| Crystal | Case | Method | Remark | Result |
|---|---|---|---|---|
| AB-type thermal ALD process for Ir on Ir(111) (A = Ir(C2H4)2(acac), B = Zn(C2H5)2) | doses: 10 Pa for 2 s then 100 Pa for 10 s, with 5 s purges, acac: acetylacetonate | a mean-field microkinetic model on optB88-vdW//rev-vdW-DF2 (worse than guessing on published processes) | this model missed its lab check; the model has no sink for the precursor's carbon, so any that stays limits growth; no growth of Ir, with solid C favoured; that may be false, as this functional puts deposition too far uphill | net Ir GPC at 200 °C 0.00 atoms/nm² |
| thermal ALD of IrSi on Si-terminated IrSi(011) (b < a < c) using Ir(acac)(CO)2 followed by Si2H6 | doses: 10 Pa for 2 s then 100 Pa for 10 s, with 5 s purges, acac: acetylacetonate | a mean-field microkinetic model on RPBE//rev-vdW-DF2 (worse than guessing on published processes) | this model missed its lab check; growth from the precursor alone may be false; the precursor already loosens a ligand as it lands; the model has no sink for the precursor's carbon, so any that stays limits growth; saturation is unsure, as dense layers rebuild the surface; self-limited growth, off the film's composition | net Ir GPC at 400 °C 5.4 atoms/nm²; net Si GPC at 400 °C 8.9 atoms/nm² |